Calculated properties

According to r2SCAN, Ag2Cu4As2Se3S5 (space group #8) has a formation energy from the elements of -0.22 eV/atom. At the PET-OMat-S (machine-learned potential) level, Y8Ni intermetallic (space group #189) shows a formation energy from the elements of -0.08 eV/atom. According to GAM, In6AlGa3P2As8 (space group #5) (remark: doubtful: it includes the strain energy of another functional's geometry) has a formation energy from the elements of -0.10 eV/atom. According to HSE06, francium antimonide (Fr2Sb3) (space group #69) has a formation energy from the elements of -0.37 eV/atom. At the PET-MAD-S 1.6 (machine-learned potential) level, Rb2Na2Pb4Sb3As (space group Cm) shows a formation energy from the elements of -0.41 eV/atom. According to rSCAN, strontium silver telluride (SrAg2Te2) (space group #139) (remark: doubtful: it includes the strain energy of another functional's geometry) has a formation energy from the elements of -0.78 eV/atom. At the r2SCAN+rVV10 level, V5CoPt4 (space group P4/mmm) shows a formation energy from the elements of -0.49 eV/atom. At the PET-OMat-S (machine-learned potential) level, hafnium titanium niobium nitride (HfTi5Nb2N8) (space group #139) shows a formation energy from the elements of -1.56 eV/atom. At the r2SCAN level, yttrium scandium indium nitride (Y2Sc2InN5) (space group #5) shows a formation energy from the elements of -1.64 eV/atom. According to PBEsol, yttrium molybdenum oxide (YMoO4) (space group #141) has a formation energy from the elements of -2.60 eV/atom. At the PBEsol level, Au3ZnSn3 (space group R-3) shows a formation energy from the elements of -0.10 eV/atom. According to optB88-vdW, strontium manganese fluoride (SrMn2F6) (space group #162) (remark: doubtful: it includes the strain energy of another functional's geometry) has a formation energy from the elements of -3.15 eV/atom. At the MACE-MPA-0 (machine-learned potential) level, Pd6AuZn2 intermetallic (space group #69) shows a formation energy from the elements of -0.31 eV/atom. At the r2SCAN level, Hf3Ti2NbCoSb2 (space group #38) shows a formation energy from the elements of -0.42 eV/atom. According to RPA@r2SCAN, titanium palladium silicide (TiPdSi) (space group #189) has a formation energy from the elements of -0.80 eV/atom. According to WC, vanadium niobium oxide (VNbO4) (space group #88) (remark: doubtful: it includes the strain energy of another functional's geometry) has a formation energy from the elements of -2.54 eV/atom.